Calculated properties

compound, symmetry, system, method, volume [Å³/atom]
Cd₆S₂Se₃Te, Cm, (001)-plane biaxial strain: +0.8%, DFT (PBEsol), 28.2